{"formula": "perovskite SrHfO3 with 1 La for Sr and 1 K for Sr in 8 formula units", "case": "lowest arrangement found, stress-free, space group Pm, pseudocubic axes a ≤ b ≤ c", "xc": "DFT-LDA", "remark": "the same calculation in r2SCAN+rVV10 missed its lab check", "soft-mode frequency along a [cm-1]": 128, "soft-mode frequency along b [cm-1]": 202, "soft-mode frequency along c [cm-1]": 215, "soft-mode share of the ionic permittivity along a": 0.12, "soft-mode share of the ionic permittivity along b": 0.08, "soft-mode share of the ionic permittivity along c": 0.11}
{"formula": "BaZrO3 perovskite with 2 Nb on Zr sites and 1 barium vacancy per 8 f.u.", "case": "lowest-energy config. found, stress = 0, SG R-3m, pseudocubic a ≤ b ≤ c", "xc": "DFT (PBEsol)", "remark": "the same calculation in r2SCAN+rVV10 missed its lab check", "soft-mode frequency along a [cm-1]": 68, "soft-mode frequency along b [cm-1]": 68, "soft-mode frequency along c [cm-1]": 68, "soft-mode share of the ionic permittivity along a": 0.22, "soft-mode share of the ionic permittivity along b": 0.22, "soft-mode share of the ionic permittivity along c": 0.22}
{"formula": "perovskite CaTiO3 with 4 Na for Ca and 4 Nb for Ti in 8 formula units", "case": "one quasi-random cell, stress-free, space group P1, pseudocubic axes a ≤ b ≤ c", "xc": "r2SCAN+rVV10", "remark": "this method missed its lab check; the perovskite cell's tilts and polarity may come from its cation order; the cell is polar, so this may be a frozen ferroelectric's response; its force constants are noisier than usual", "soft-mode frequency along a [cm-1]": 74, "soft-mode frequency along b [cm-1]": 67, "soft-mode frequency along c [cm-1]": 39, "soft-mode share of the ionic permittivity along a": 0.11, "soft-mode share of the ionic permittivity along b": 0.26, "soft-mode share of the ionic permittivity along c": 0.24}
{"formula": "(Al, Nb) co-doped Ruddlesden-Popper Sr5Ti4O13 (1 Al and 1 Nb on Ti sites per 2 formula units)", "case": "lowest-energy arrangement found, stress-free, space group C2, axes of the ideal Ruddlesden-Popper cell with a ≤ b", "xc": "DFT (PBEsol)", "remark": "the same calculation in r2SCAN+rVV10 missed its lab check", "soft-mode frequency along a [cm-1]": 44, "soft-mode frequency along b [cm-1]": 56, "soft-mode frequency along c [cm-1]": 164, "soft-mode share of the ionic permittivity along a": 0.14, "soft-mode share of the ionic permittivity along b": 0.17, "soft-mode share of the ionic permittivity along c": 0.26}
{"formula": "perovskite CaTiO3:Nd,Al (2 Nd_Ca + 2 Al_Ti per 8 f.u.)", "case": "single SQS cell, stress σ = 0, SG Pm, pseudocubic setting with a ≤ b ≤ c", "xc": "DFT (PBEsol)", "remark": "the same calculation in r2SCAN+rVV10 missed its lab check; the perovskite cell's tilts and polarity may come from its cation order; the cell is polar, so this may be a frozen ferroelectric's response", "soft-mode frequency along a [cm-1]": 49, "soft-mode frequency along b [cm-1]": 135, "soft-mode frequency along c [cm-1]": 110, "soft-mode share of the ionic permittivity along a": 0.84, "soft-mode share of the ionic permittivity along b": 0.47, "soft-mode share of the ionic permittivity along c": 0.34}